Calculated properties

PBEsol ΔSCF on r2SCAN+rVV10 geometries run on clean C54 TiSi2(001) surface, C atom (bonded to 3 H and Si; one of 3 alike) of intact adsorbed SiMe3(OMe), surface coverage 0.64 nm⁻² (remark: its lab check passed, but had no case like this; the thin slab distorts; the surface is metastable, as it has a lower form; at best metastable, as a reacted form is lower; a bond of the surface opens; the hole is probably overscreened in this small cell) finished: C 1s core-level binding energy relative to E_F (calibrated against one experimental peak) = 284.89 eV
r2SCAN ΔSCF on r2SCAN+rVV10 geometries run on hydroxylated (-111) surface of monoclinic ZrO2 (2.3 terminal OH/nm², 2.3 bridging OH/nm², 2.3 H2O/nm²), surface O atom (bonded to H and Zr, and to In of the adsorbate; level with the adsorbate-free surface's top heavy atom) beside the adsorbed product of the step O-H* + InMe3 → O-InMe2* + CH4, surface coverage 0.75 nm⁻² (remark: its lab check passed, but had no case like this; the product may have lower forms) finished: O 1s core-level binding energy (CLBE, from the surface's pre-adsorption vacuum level, aligned to one measured peak) = 536.06 eV, binding energy offset of the oxygen 1s photoemission peak from the substrate's own peak = 1.55 eV, ΔBE_initial(O 1s) vs. substrate peak = 0.37 eV, O 1s core-level shift from the substrate line (final-state part only) = 1.18 eV